First-principles data

formula & symmetry & case & method & remark & result \\
\hline
Sr2CrTaO6 & I4/m & - & PBEsol+DMFT & not the ground state & largest screened d-shell local moment in the paramagnetic phase 2.891 μB; largest equal-time local magnetic moment of any d shell 3.041 μB \\
LaNiO3 & Imma & -4.5% biaxial strain in the (001) plane & PBEsol+DMFT & - & largest screened d-shell local moment in the paramagnetic phase 0.496 μB; largest equal-time local magnetic moment of any d shell 1.328 μB; quasiparticle mass enhancement 2.438 \\
Pd$_3$Pt$_3$Ge$_8$ & P2/m, monoclinic & P2/m order with 0% unlike pairs & DFT-r2SCAN & - & density 10.05 g/cm³; average nearest-neighbor distance 2.546 Å; cell length a 6.911 Å; cell length b 3.945 Å; lattice parameter c 9.295 Å; conventional unit-cell parameter β 104.4 degrees \\
F (elemental fluorine) & R$\bar{3}$m, rhombohedral & - & r²SCAN+D4 & - & CBM effective mass 1.90 m₀ \\
Li2AgF3 & P-3m1 & - & WC & - & formation energy from the elements -2.37 eV per atom \\
CrP2Se6 & R3 & +1.5% biaxial strain in the (0001) plane & r²SCAN+rVV10 & - & out-of-plane strain ε$_⊥$ for the (0001) orientation -0.628 % \\
La2CoLiC & P4/mmm & - & DFT-PBEsol & - & C$_{33}$ 258.4 GPa; C$_{44}$ 25.39 GPa; isotropic Poisson ratio (VRH) 0.287; speed of sound (longitudinal, polycrystalline) 4.787 km s⁻¹; transverse elastic wave velocity in the polycrystal 2.617 km s⁻¹; elastic-constant Debye temperature T$_D$ 318.2 K \\
Ge$_2$N$_2$O & Imm2, orthorhombic & -1% biaxial strain in the (100) plane & DFT-PBEsol & - & calculated E$_g$ 2.72 eV \\
Mg2CuInSe4 & P1 & P1 order with 54% unlike pairs & MACE-MPA-0 (machine-learned potential) & - & formation energy from the elements -0.81 eV per atom \\
Pd$_3$In & Pm$\bar{3}$m, cubic & - & LAK & - & mean atomic volume 17.4 Å^3/atom \\
Mg$_2$Be$_4$Se$_3$Te$_3$ & P3m1, trigonal & - & r²SCAN0 & - & calculated E$_g$ 2.86 eV \\
Sn3Si3N8 & C2 & - & DFT (LDA) & - & calculated minimum direct band gap 1.668 eV \\
Y$_4$Pt$_3$Ga & Pmm2, orthorhombic & +2% biaxial strain in the (001) plane & DFT-r2SCAN & - & longest center-to-vertex distance in the Ga coordination polyhedron 3.068 Å; out-of-plane strain ε$_⊥$ for the (001) orientation -2.048 % \\
NiAs-type vanadium(II) sulfide & - & - & DFT-PBEsol & - & N(E) within ~0.2 eV of E$_F$ 0.717 states/eV per atom; ⟨v$_F$⟩ 3.768 10⁵ m/s \\
Ca$_2$LaAg$_2$Ga$_7$ & R$\bar{3}$m, rhombohedral & on the lattice of Ca2LaAg2Al7 & r²SCAN-L & - & N(E) within ~0.4 eV of E$_F$ 0.382 states/eV per atom \\
AlAu3O6 & C2/m & +1% uniaxial strain along [010] & DFT-HSE06 & - & calculated minimum direct band gap 2.683 eV; energy relative to the unstrained structure 0.915 meV atom⁻¹; uniaxial tensile stress (negative in compression) 2.518 GPa \\